According to LDA, InGaAlBSb4 (space group Pm) has a heat of formation of 0.1 eV atom⁻¹.